Calculated properties

r²SCAN predicts that the La-Sc-In compound La5ScIn6 in Immm (remark: metallic, and in good metals electrons carry most of the heat) has a Pugh's ratio B/G of 2.62, a longitudinal sound velocity v_L of 3.45 km/s, a shear wave velocity of 1.73 km/s, an average speed of sound of 1.95 km/s, a Debye temperature T_D of 188 K and a minimum lattice thermal conductivity κ_min of 0.40 W/m-K.

r²SCAN predicts that Zr3Pd2Al7 in R-3m (remark: metallic, and in good metals electrons carry most of the heat) has a Pugh's ratio B/G of 1.49, a longitudinal sound velocity v_L of 6.75 km/s, a shear wave velocity of 4.02 km/s, an average speed of sound of 4.45 km/s, a Debye temperature T_D of 516 K and a minimum lattice thermal conductivity κ_min of 1.2 W/m-K.

r2SCAN+rVV10 predicts that InSb2Se in P21/m (remark: metallic, and in good metals electrons carry most of the heat) has a Pugh's ratio B/G of 1.81, a longitudinal sound velocity v_L of 2.97 km/s, a shear wave velocity of 1.68 km/s, an average speed of sound of 1.87 km/s, a Debye temperature T_D of 182 K and a minimum lattice thermal conductivity κ_min of 0.38 W/m-K.

r2SCAN+U predicts that K2Co(HPO3)2·2H2O in C2/m has a Pugh's ratio B/G of 3.46, a longitudinal sound velocity v_L of 4.24 km/s, a shear wave velocity of 1.94 km/s, an average speed of sound of 2.18 km/s, a Debye temperature T_D of 287 K and a minimum lattice thermal conductivity κ_min of 0.88 W/m-K.

r2SCAN+U gives CaFe2Sb2P6O24 in R-3 a Pugh's ratio B/G of 1.37, a longitudinal sound velocity v_L of 6.33 km/s, a shear wave velocity of 3.85 km/s, an average speed of sound of 4.25 km/s, a Debye temperature T_D of 543 K and a minimum lattice thermal conductivity κ_min of 1.4 W/m-K.

r²SCAN gives vanadium molybdenum boride (V2MoB2) in P4/mbm (remark: metallic, and in good metals electrons carry most of the heat) a Pugh's ratio B/G of 1.40, a longitudinal sound velocity v_L of 8.86 km/s, a shear wave velocity of 5.36 km/s, an average speed of sound of 5.92 km/s, a Debye temperature T_D of 809 K and a minimum lattice thermal conductivity κ_min of 2.3 W/m-K.

r2SCAN+U predicts that quadruple perovskite Fe4Cu3TmO12 has a Pugh's ratio B/G of 2.10, a longitudinal sound velocity v_L of 7.32 km/s, a shear wave velocity of 3.95 km/s, an average speed of sound of 4.41 km/s, a Debye temperature T_D of 611 K and a minimum lattice thermal conductivity κ_min of 1.8 W/m-K.

r2SCAN+rVV10 predicts that C15H16O2S in P-1 has a Pugh's ratio B/G of 2.62, a longitudinal sound velocity v_L of 3.59 km/s, a shear wave velocity of 1.80 km/s, an average speed of sound of 2.02 km/s, a Debye temperature T_D of 289 K and a minimum lattice thermal conductivity κ_min of 0.92 W/m-K.

r2SCAN+rVV10 predicts that Zn4P6S18 in C2/m has a Pugh's ratio B/G of 2.12, a longitudinal sound velocity v_L of 3.40 km/s, a shear wave velocity of 1.83 km/s, an average speed of sound of 2.04 km/s, a Debye temperature T_D of 216 K and a minimum lattice thermal conductivity κ_min of 0.50 W/m-K.

r2SCAN+rVV10 gives ordered In0.5Al0.5S in C2/m a Pugh's ratio B/G of 1.62, a longitudinal sound velocity v_L of 4.13 km/s, a shear wave velocity of 2.40 km/s, an average speed of sound of 2.66 km/s, a Debye temperature T_D of 272 K and a minimum lattice thermal conductivity κ_min of 0.58 W/m-K.

r²SCAN gives the Sr-Rh-Pd-Ga compound SrRhPdGa2 in I-4m2 (remark: metallic, and in good metals electrons carry most of the heat) a Pugh's ratio B/G of 1.89, a longitudinal sound velocity v_L of 4.23 km/s, a shear wave velocity of 2.36 km/s, an average speed of sound of 2.62 km/s, a Debye temperature T_D of 290 K and a minimum lattice thermal conductivity κ_min of 0.69 W/m-K.

r²SCAN gives strontium lanthanum palladium silicide (SrLaPd4Si4) in P4/mmm (remark: metallic, and in good metals electrons carry most of the heat) a Pugh's ratio B/G of 2.13, a longitudinal sound velocity v_L of 5.17 km/s, a shear wave velocity of 2.78 km/s, an average speed of sound of 3.11 km/s, a Debye temperature T_D of 350 K and a minimum lattice thermal conductivity κ_min of 0.86 W/m-K.

r²SCAN predicts that La2RuAuC in P4/mmm (remark: metallic, and in good metals electrons carry most of the heat) has a Pugh's ratio B/G of 2.71, a longitudinal sound velocity v_L of 4.17 km/s, a shear wave velocity of 2.08 km/s, an average speed of sound of 2.33 km/s, a Debye temperature T_D of 247 K and a minimum lattice thermal conductivity κ_min of 0.59 W/m-K.

r²SCAN predicts that strontium aluminum sulfide (SrAl4S7) in Pmn21 has a Pugh's ratio B/G of 1.54, a longitudinal sound velocity v_L of 3.92 km/s, a shear wave velocity of 2.32 km/s, an average speed of sound of 2.57 km/s, a Debye temperature T_D of 268 K and a minimum lattice thermal conductivity κ_min of 0.59 W/m-K.

r2SCAN+rVV10 gives rubidium silver niobium selenide (Rb2AgNbSe4) in Fddd a Pugh's ratio B/G of 2.19, a longitudinal sound velocity v_L of 2.64 km/s, a shear wave velocity of 1.40 km/s, an average speed of sound of 1.57 km/s, a Debye temperature T_D of 148 K and a minimum lattice thermal conductivity κ_min of 0.30 W/m-K.

r²SCAN predicts that the Mg-Zr-Ga compound MgZr2Ga2 in P4/mbm (remark: metallic, and in good metals electrons carry most of the heat) has a Pugh's ratio B/G of 1.51, a longitudinal sound velocity v_L of 5.76 km/s, a shear wave velocity of 3.42 km/s, an average speed of sound of 3.78 km/s, a Debye temperature T_D of 420 K and a minimum lattice thermal conductivity κ_min of 0.97 W/m-K.